Calculated properties

At the r2SCAN on HSE06 geometries level, a complex of a substitutional Zr impurity at the Si site and a substitutional F impurity at the O site in α-quartz silica in P3₂21 (charge 0, spin 1/2, about C1 symmetry, nucleus: F with 1 Si at 1.69 Å and 1 Zr at 2.24 Å, part of the defect, 2.24 Å from the atom with the most spin) (remark: this charge is never the stable one; in a test radical the isotropic part was over 25% off the all-electron value) shows an isotropic ¹⁹F hyperfine coupling a of 568 MHz and an axial ¹⁹F hyperfine coupling b (A∥ = a + 2b) of 126 MHz.
At the HSE06 hybrid DFT level, F on O's site next to F on O's site in θ-Al2O3 in C2/m (charge +1, spin 1/2, on the O site with 3 Al at a mean 1.83 Å and the O site with 3 Al at a mean 1.79 Å, about C1 symmetry, nucleus: F with 3 Al at 1.85 to 2.12 Å, part of the defect, 1.85 Å from the atom with the most spin) (remark: this charge is never the stable one; in a test radical the isotropic part was over 25% off the all-electron value) shows an isotropic ¹⁹F hyperfine coupling a of 728 MHz and an axial ¹⁹F hyperfine coupling b (A∥ = a + 2b) of 54.1 MHz.
According to r2SCAN on HSE06 geometries, a complex of a substitutional Ge impurity at the La site and a substitutional F impurity at the O site in hexagonal lanthanum oxide (charge -1, spin 1/2, on the O site with 4 La at a mean 2.39 Å, about C1 symmetry, nucleus: F with 3 La at 2.45 to 2.50 Å and 2 O at 2.79 to 2.80 Å, part of the defect, 3.21 Å from the atom with the most spin) (remark: this charge is never the stable one; in a test radical the isotropic part was over 25% off the all-electron value) has an isotropic ¹⁹F hyperfine coupling a of 13.2 MHz and an axial ¹⁹F hyperfine coupling b (A∥ = a + 2b) of 4.02 MHz.
At the HSE06 hybrid DFT level, a complex of a Si-on-Hf antisite and a substitutional F impurity at the O site in hafnium silicate in I4₁/amd (charge +2, spin 1/2, about C1 symmetry, nucleus: F with 1 Si at 1.64 Å and 1 Hf at 2.47 Å, part of the defect, 2.82 Å from the atom with the most spin) (remark: in a test radical the isotropic part was over 25% off the all-electron value) shows an isotropic ¹⁹F hyperfine coupling a of -8.48 MHz and an axial ¹⁹F hyperfine coupling b (A∥ = a + 2b) of 2.72 MHz.
At the DD-PBE0 on HSE06 geometries level, a complex of a F interstitial defect and a substitutional B impurity at the C site in 4H-silicon carbide (4H polytype, charge -1, spin 1/2, on the quasi-cubic site of C, about Cs symmetry, nucleus: F with 3 Si at 1.88 to 1.93 Å and 1 B at 2.14 Å, part of the defect, 2.14 Å from the atom with the most spin) (remark: this charge is never the stable one) shows an isotropic ¹⁹F hyperfine coupling a of 359 MHz, an axial ¹⁹F hyperfine coupling b (A∥ = a + 2b) of 206 MHz and a net spin on the atom (in its Voronoi cell) of 0.105 electrons.
According to PBEsol on HSE06 geometries, F on O's site next to interstitial F in monoclinic ZrO2 in P21/c (charge -1, spin 1/2, on the O site with 3 Zr at a mean 2.09 Å, about C1 symmetry, nucleus: F with 3 Zr at 2.19 to 2.34 Å, 1 F at 2.27 Å and 1 O at 2.39 Å, part of the defect, 2.31 Å from the atom with the most spin) (remark: in a test radical the isotropic part was over 25% off the all-electron value) has an isotropic ¹⁹F hyperfine coupling a of 10.3 MHz and an axial ¹⁹F hyperfine coupling b (A∥ = a + 2b) of 10.2 MHz.
According to r2SCAN on HSE06 geometries, a complex of a substitutional Ti impurity at the Hf site and a substitutional F impurity at the O site in baddeleyite-type hafnium oxide (charge -1, spin 1, on the O site with 3 Hf at a mean 2.08 Å, about C1 symmetry, nucleus: F with 2 Hf at 2.10 to 2.22 Å and 1 Ti at 2.22 Å, part of the defect, 2.22 Å from the atom with the most spin) (remark: in a test radical the isotropic part was over 25% off the all-electron value) has an isotropic ¹⁹F hyperfine coupling a of 12.3 MHz and an axial ¹⁹F hyperfine coupling b (A∥ = a + 2b) of 5.41 MHz.
At the HSE06 hybrid DFT level, Ca on Y's site next to F on O's site in cubic Y2O3 in Ia-3 (charge +1, spin 1/2, on the Y site with 6 O at a mean 2.28 Å, about C1 symmetry, nucleus: F with 3 Y at 2.34 to 2.47 Å and 1 Ca at 2.43 Å, part of the defect, 3.65 Å from the atom with the most spin) (remark: in a test radical the isotropic part was over 25% off the all-electron value) shows an isotropic ¹⁹F hyperfine coupling a of -0.86 MHz and an axial ¹⁹F hyperfine coupling b (A∥ = a + 2b) of 1.11 MHz.
At the HSE06 hybrid DFT level, a complex of a substitutional Mg impurity at the Ti site and a substitutional F impurity at the O site in rutile (titanium dioxide) (charge 0, spin 1/2, about C1 symmetry, nucleus: F with 1 Mg at 2.01 Å and 2 Ti at 2.09 to 2.11 Å, part of the defect, 2.6 Å from the atom with the most spin) (remark: this charge is never the stable one; in a test radical the isotropic part was over 25% off the all-electron value) shows an isotropic ¹⁹F hyperfine coupling a of -9.66 MHz and an axial ¹⁹F hyperfine coupling b (A∥ = a + 2b) of -1.75 MHz.